First-principles data

Crystal & Space group & Case & Method & Isotropic part of the ¹⁷O hyperfine tensor [MHz] & Anisotropic ¹⁷O hyperfine coupling constant b (A∥ = a + 2b) [MHz] & ¹⁷O NQCC [MHz] & Electric field gradient asymmetry parameter & Atomic spin population (Voronoi partitioning) [electrons] & l = 0 projected spin population in the atom's PAW sphere [electrons] \\
\hline
monoclinic hafnium oxide & P2$_{1}$/c, #14 & (W$_{Hf}$–La$_{Hf}$) defect complex, charge -2, spin 3/2, about C1 symmetry, nucleus: O with 3 Hf at 2.03 to 2.13 Å, 2.86 Å from the atom with the most spin & hybrid DFT (HSE06) & -7.46 & -1.34 & 2.43 & 0.28 & 0.039 & 0.002 \\